- initially bare amorphous InGaZnO₄, then with 6.0 HCl per nm² added, recoil ejection of ZnCl from the surface, kick along the outward normal to the group ZnCl as a whole, which has 1 Zn-O and 2 Zn-Cl bonds to the surface and whose Zn lies 1.76 Å below the highest atom, 1.16 nm² cell at 0 K: r²SCAN (remark: a learned potential made the glass) length of its Zn-O bond to the surface (before the kick) 1.97 Å, mean length of its Zn-Cl bonds to the surface (before the kick) 2.33 Å, Zn-Cl bond length within the group (before the kick) 2.24 Å, total Bader charge of the group (before the kick) 0.55 e, Bader charge of the kicked Zn (before the kick) 1.19 e, mean Bader charge of the Cl bonded to it (before the kick) -0.61 e